- γ-molybdenum monocarbide(11$\bar{2}$0) slab, 10.2 Å thick film: DFT (PBE) DOS near E$_{F}$ (about ±0.2 eV) 0.452 states/eV per atom